BaPdSbO6 in P312, neutral palladium self-interstitial, 27-atom supercell | DFT-r2SCAN | maximum atomic displacement in the host lattice 0.270 Å
Ge3Si3N8 in P-6, neutral interstitial fluorine, 28-atom supercell | DFT-r2SCAN (remark: doubtful: a missing or small moment may come from starting with too little spin, or none) | maximum atomic displacement in the host lattice 0.400 Å
Nb2RuPd5 in Pbam, neutral interstitial nitrogen, 32-atom supercell | DFT-r2SCAN | maximum atomic displacement in the host lattice 0.283 Å
Th3P4-type Pa3As4, neutral arsenic self-interstitial, 28-atom supercell | DFT-r2SCAN | maximum atomic displacement in the host lattice 0.262 Å
V2Te9 in C2/c, neutral F interstitial, 44-atom cell | r²SCAN+D3(BJ) (remark: doubtful) | maximum atomic displacement in the host lattice 1.416 Å
ZnGa5O8 in I-4m2, neutral interstitial hydrogen, 28-atom supercell | DFT-r2SCAN | maximum atomic displacement in the host lattice 0.196 Å
double perovskite Cs2NaSbCl6 in Fm-3m, neutral sodium self-interstitial, 30-atom supercell | DFT-r2SCAN | maximum atomic displacement in the host lattice 1.126 Å
Zr4GeSi in P4/mcc, neutral interstitial krypton, 24-atom supercell | DFT-r2SCAN | maximum atomic displacement in the host lattice 0.515 Å